Calculated properties

Within rev-vdW-DF2, the formation of Mo(N(CH$_3$)$_2$)* and O* from MoO(N(CH$_3$)$_2$)* on the (321) surface of molybdenum (remark: this method missed its lab check) is found to have an activation energy (E$_a$) relative to the adsorbed reactant state of 0.61 eV.
*CH$_2$CHCCH → *CH$_2$CHCC + *H over Ru(10$\bar{1}$5) was studied in optB88-vdW//rev-vdW-DF2 (remark: the same calculation in rev-vdW-DF2 missed its lab check), where its activation energy (E$_a$) relative to the adsorbed reactant state equals 0.27 eV and its transition-state level on the energy profile, with the gas-phase reactant as zero equals -3.68 eV.